{"formula": "MgZn2Se3", "sg": "P3m1, No. 156", "xc": "GW (G₀W₀@PBEsol)", "theoretical band gap [eV]": 2.5}
{"formula": "AlNO4", "sg": "P3_121, No. 152", "xc": "HSE06@PBE", "theoretical band gap [eV]": 7.5}
{"formula": "Mg3Zn4O7", "sg": "R3m", "case": "R3m order with 29% unlike pairs", "xc": "DFT (PBEsol)", "formation energy [eV per atom]": -2.0}
{"formula": "Sn5ZnO6", "sg": "P4mm, No. 99", "xc": "r2SCAN+D3(BJ)", "volume [Å³ per atom]": 17}
{"formula": "SrBi2O6", "sg": "P-31m, No. 162", "measured": "optical gap 2.0 eV (diffuse reflectance)", "xc": "MS2", "theoretical band gap [eV]": 1.6}
{"formula": "ordered NaTa0.5Nb0.5O3", "sg": "P4/m, No. 83", "xc": "DFT (PBE)", "lowest optical phonon at the zone centre (negative if imaginary) [cm⁻¹]": -150.8}
{"formula": "zinc-blende aluminum arsenide", "sg": "F-43m, No. 216", "case": "3 GPa", "measured": "AlAs (F-43m) at ambient pressure: band gap 2.17 eV (indirect, approximate)", "xc": "GW (G₀W₀@PBE)", "theoretical band gap [eV]": 2.0}
{"formula": "In2O2ClBr", "sg": "Pmm2", "xc": "PBE+D3(BJ)", "shear modulus (Hill average) [GPa]": 20.56, "Young's modulus (Hill average) [GPa]": 51.02}